Simulation summary

## CuMgBeAlS4 [No. 4]
r²SCAN results
magnetic moment: 0.00 μB per atom

## Na5TlCo2Hf2V6O24 [C2/c]
r²SCAN results
magnetic moment: 0.15 μB per atom

## LaCuSb2 [No. 129]
PBEsol results
magnetic moment: 0.00 μB per atom

## Co3Al2O6 [No. 12]
r2SCAN+U results
magnetic moment: 0.00 μB per atom

## Hf2Si3S [Cmcm]
r²SCAN results
magnetic moment: 0.00 μB per atom

## Ca2BeZn3P4 [No. 164]
r²SCAN results
magnetic moment: 0.00 μB per atom

## Ni10Ir5OsTe32 [No. 5]
r²SCAN results
magnetic moment: 0.00 μB per atom

## Sr5TaSbN4 [P4/nmm]
r2SCAN+rVV10 results
magnetic moment: 0.00 μB per atom